DFT results

G0W0 with spin-orbit coupling gives RaGa2Te4 in I422, no. 97 a calculated band-gap energy of 1.35 eV. an optimally tuned hybrid with spin-orbit coupling gives Ga3Al2SbAs4 in Cm, no. 8 a calculated band-gap energy of 1.56 eV. DFT-HSE06 predicts that NaTl2GaF6 in Fm-3m, no. 225 has a calculated band-gap energy of 5.59 eV. DD-r2SCANH with spin-orbit coupling predicts that Ta(TeO3)2Cl in R-3m, no. 166 has a calculated band-gap energy of 4.87 eV. DFT-HSE06 predicts that YSCl in Pmmn has a calculated band-gap energy of 3.93 eV. DFT-HSE06 predicts that CaGaN in P4/nmm, no. 129 has a calculated band-gap energy of 0.00 eV. DFT-HSE06 gives Mn3SeS2 in I4/mmm, no. 139 a calculated band-gap energy of 2.57 eV. r2SCAN+U gives CuNiMn2O6 in R3, no. 146 a calculated band-gap energy of 0.06 eV. DFT-HSE06 predicts that KLaO2 in R-3m, no. 166 has a calculated band-gap energy of 5.23 eV. DFT-HSE06 gives K2PtTe in Cmcm a calculated band-gap energy of 0.63 eV. DFT-HSE06 gives ScSbCl6 in R3, no. 146 a calculated band-gap energy of 4.31 eV. r2SCAN+rVV10 predicts that rock-salt lead(II) telluride in Fm-3m, no. 225 has a calculated band-gap energy of 1.03 eV. As measured, it has a band gap of 0.32 eV (rock salt, 300 K).